First-principles data

Q: What does PET-OMat-S (machine-learned potential) give for TbRu2GeC [Cmcm]?
A: The lowest optical-branch frequency at the BZ center (negative for an imaginary mode) is 90.17 cm^-1.

Task: estimate the LDA result for NiAg$_{2}$Cu$_{2}$Al$_{5}$ [No. 8].
Answer: density of states within about 0.2 eV of the Fermi energy 0.241 states/eV per atom